* In<sub>0.3125</sub>Ga<sub>0.6875</sub>As<sub>0.25</sub>Sb<sub>0.75</sub>/In<sub>0.0625</sub>Ga<sub>0.9375</sub>As<sub>0.0625</sub>Sb<sub>0.9375</sub> interface (substrate: GaSb(001)): HSE06 with spin–orbit coupling CBO (In<sub>0.0625</sub>Ga<sub>0.9375</sub>As<sub>0.0625</sub>Sb<sub>0.9375</sub> relative to In<sub>0.3125</sub>Ga<sub>0.6875</sub>As<sub>0.25</sub>Sb<sub>0.75</sub>) 0.197 eV, VBO (In<sub>0.3125</sub>Ga<sub>0.6875</sub>As<sub>0.25</sub>Sb<sub>0.75</sub> relative to In<sub>0.0625</sub>Ga<sub>0.9375</sub>As<sub>0.0625</sub>Sb<sub>0.9375</sub>) -0.0598 eV, computed bandgap of In<sub>0.3125</sub>Ga<sub>0.6875</sub>As<sub>0.25</sub>Sb<sub>0.75</sub> 0.313 eV, computed bandgap of In<sub>0.0625</sub>Ga<sub>0.9375</sub>As<sub>0.0625</sub>Sb<sub>0.9375</sub> 0.451 eV
* Si/Ge interface (substrate: Ge(001)): HSE06 with spin–orbit coupling CBO (Ge relative to Si) 0.769 eV, VBO (Si relative to Ge) -0.522 eV, computed bandgap of Si 0.469 eV, computed bandgap of Ge 0.716 eV; vs measured: the interface of Si with Ge: conduction band offset = 0.15 eV (in size, n-N heterojunction, current-voltage), valence band offset = 0.2 eV (Ge's edge is the higher, (111) face, thin Ge overlayer on (111) Si, varies with sample preparation, probably not pseudomorphic, photoemission spectroscopy)
* GaN/Al<sub>0.6875</sub>Ga<sub>0.3125</sub>N interface (substrate: GaN(10−10)): HSE06 with spin–orbit coupling CBO (Al<sub>0.6875</sub>Ga<sub>0.3125</sub>N relative to GaN) 0.693 eV, computed bandgap of GaN 3.22 eV, computed bandgap of Al<sub>0.6875</sub>Ga<sub>0.3125</sub>N 4.28 eV
* GaP/Hg<sub>0.1875</sub>Zn<sub>0.8125</sub>S interface (substrate: GaP(110)): HSE06 with spin–orbit coupling (remark: this method failed a lab check: barrier for electrons) CBO (Hg<sub>0.1875</sub>Zn<sub>0.8125</sub>S relative to GaP) -0.423 eV
* Al<sub>0.5</sub>Ga<sub>0.5</sub>As/GaAs<sub>0.875</sub>Sb<sub>0.125</sub> interface (substrate: GaAs(001)): HSE06 with spin–orbit coupling CBO (GaAs<sub>0.875</sub>Sb<sub>0.125</sub> relative to Al<sub>0.5</sub>Ga<sub>0.5</sub>As) -0.394 eV, VBO (Al<sub>0.5</sub>Ga<sub>0.5</sub>As relative to GaAs<sub>0.875</sub>Sb<sub>0.125</sub>) -0.506 eV, computed bandgap of Al<sub>0.5</sub>Ga<sub>0.5</sub>As 1.96 eV, computed bandgap of GaAs<sub>0.875</sub>Sb<sub>0.125</sub> 1.06 eV
* β-Al<sub>0.5</sub>In<sub>0.5</sub>GaO<sub>3</sub>/β-Ga<sub>2</sub>O<sub>3</sub> interface (substrate: β-Ga<sub>2</sub>O<sub>3</sub>(010)): a dielectric-dependent hybrid with spin–orbit coupling CBO (β-Ga<sub>2</sub>O<sub>3</sub> relative to β-Al<sub>0.5</sub>In<sub>0.5</sub>GaO<sub>3</sub>) 0.108 eV, computed bandgap of β-Al<sub>0.5</sub>In<sub>0.5</sub>GaO<sub>3</sub> 4.69 eV, computed bandgap of β-Ga<sub>2</sub>O<sub>3</sub> 5.04 eV
* AlN/Al0.3125Ga0.6875N on Al0.25Ga0.75N(0001): HSE06 with spin–orbit coupling CBO (Al<sub>0.3125</sub>Ga<sub>0.6875</sub>N relative to AlN) -1.02 eV, computed bandgap of AlN 5.22 eV, computed bandgap of Al<sub>0.3125</sub>Ga<sub>0.6875</sub>N 3.87 eV
* Si<sub>0.625</sub>Ge<sub>0.28125</sub>Sn<sub>0.09375</sub>/Si<sub>0.46875</sub>Ge<sub>0.53125</sub> interface (substrate: Si<sub>0.46875</sub>Ge<sub>0.53125</sub>(001)): HSE06 with spin–orbit coupling CBO (Si<sub>0.46875</sub>Ge<sub>0.53125</sub> relative to Si<sub>0.625</sub>Ge<sub>0.28125</sub>Sn<sub>0.09375</sub>) 0.0659 eV, VBO (Si<sub>0.625</sub>Ge<sub>0.28125</sub>Sn<sub>0.09375</sub> relative to Si<sub>0.46875</sub>Ge<sub>0.53125</sub>) 0.0466 eV, computed bandgap of Si<sub>0.625</sub>Ge<sub>0.28125</sub>Sn<sub>0.09375</sub> 0.852 eV, computed bandgap of Si<sub>0.46875</sub>Ge<sub>0.53125</sub> 0.964 eV
* InAs0.75P0.25/AlP0.375Sb0.625 on InP(001): HSE06 with spin–orbit coupling CBO (AlP<sub>0.375</sub>Sb<sub>0.625</sub> relative to InAs<sub>0.75</sub>P<sub>0.25</sub>) 0.829 eV, VBO (InAs<sub>0.75</sub>P<sub>0.25</sub> relative to AlP<sub>0.375</sub>Sb<sub>0.625</sub>) -0.0161 eV, computed bandgap of InAs<sub>0.75</sub>P<sub>0.25</sub> 0.570 eV, computed bandgap of AlP<sub>0.375</sub>Sb<sub>0.625</sub> 1.38 eV
* Cd<sub>0.25</sub>Mg<sub>0.75</sub>Se<sub>0.6875</sub>Te<sub>0.3125</sub>/In<sub>0.1875</sub>Al<sub>0.8125</sub>As<sub>0.375</sub>Sb<sub>0.625</sub> interface (substrate: GaSb(110)): HSE06 with spin–orbit coupling (remark: this method failed a lab check: barrier for electrons) CBO (In<sub>0.1875</sub>Al<sub>0.8125</sub>As<sub>0.375</sub>Sb<sub>0.625</sub> relative to Cd<sub>0.25</sub>Mg<sub>0.75</sub>Se<sub>0.6875</sub>Te<sub>0.3125</sub>) 0.367 eV
* SrSnO<sub>3</sub>/PbTiO<sub>3</sub> interface (substrate: AgTaO<sub>3</sub>(001)): a dielectric-dependent hybrid with spin–orbit coupling (remark: this method failed a lab check: barrier for electrons) CBO (PbTiO<sub>3</sub> relative to SrSnO<sub>3</sub>) -0.370 eV
* KTa<sub>0.25</sub>Sb<sub>0.75</sub>O<sub>3</sub>/KTa<sub>0.75</sub>Sb<sub>0.25</sub>O<sub>3</sub> interface (substrate: KTa<sub>0.75</sub>Sb<sub>0.25</sub>O<sub>3</sub>(001)): a dielectric-dependent hybrid with spin–orbit coupling (remark: this method failed a lab check: barrier for electrons) CBO (KTa<sub>0.75</sub>Sb<sub>0.25</sub>O<sub>3</sub> relative to KTa<sub>0.25</sub>Sb<sub>0.75</sub>O<sub>3</sub>) 1.20 eV